Simulation summary

When KLi2NbO4 (P3121) is calculated with r2SCANh, the calculated VBM–CBM gap is 5.91 eV.